DFT results

With HSE06 hybrid DFT, we obtain for interstitial carbon near the interface between amorphous HfO2 and the underlying amorphous InGaZn4O7 (4.3 Å into the amorphous HfO2 from interface 1, bonded to 3 O at charge +4, bonded to 1 Hf + 2 O at charge +2) (remark: one site in one model; shallow levels aren't counted; includes a wider rearrangement of the stack) a stable charge across the gap of amorphous InGaZn4O7 of 4 e.